1. Cs2AgBiBr6 in Fm-3m: vdW-DF-cx V/N 35.4 Å³ per atom